With DFT-r2SCAN, we obtain for a Zn atom (bonded to 4 O; 3.88 Å from the defect) at interstitial H (charge -1; as a hydroxyl; nearest metals Zn at 2.4 Å, Zn at 2.4 Å, Zn at 2.5 Å, Ga at 2.6 Å and Zn at 2.8 Å) in a-GaZnO (Ga:Zn = 1:5) (remark: not checked against measurements; a learned potential made the glass; metals trap two of the electrons, and in HSE06 such forms are almost never as stable as charge +1; without the cell's charged background, about 0.2 eV higher per unit of positive charge; with the core hole its sign may differ) an initial-state Zn 1s core-level shift (CLS) from the mean Zn binding energy in the defect-free film of 0.35 eV and an initial-state Zn 1s core-level binding energy shift relative to the same atom in the defect-free structure of -0.08 eV.